Nb2O7Pb2 [Cmc2_1, no. 36] by HISS (remark: doubtful) → conduction-band effective mass 1.15 m0
ordered Na0.5Li0.5InO2 [I-4, no. 82] by r2SCAN+D3(BJ) (remark: doubtful: the cell and its end members may not have kept one structure) → enthalpy of mixing ΔH_mix from the I-42d end members NaInO2 and LiInO2 22.47 meV per atom
ordered Ca2SnTe0.5Se2.5 [C2/m, no. 12] by MACE-MPA-0 (machine-learned potential) → volume 28.4 Å^3/atom
As2O2Sr2Te3 [C2/m, no. 12] by HSE06 (remark: without LO-TO splitting) → top zone-centre optical mode 675 1/cm
GaInTe5 [Cmc2_1, no. 36] by r2SCAN+D3(BJ) → conduction-band effective mass 0.30 m0
La3NZn [P4/mmm, no. 123] by PBEsol → volume 23.4 Å^3/atom
In4NSb3 [R3m, no. 160] by HSE06 → DOS within ~0.2 eV of EF 0.133 states/eV per atom
KNa2P [Pmmn, no. 59] by r2SCAN+D3(BJ) (remark: doubtful: it includes the strain energy of another functional's geometry) → ΔHf -0.43 eV per atom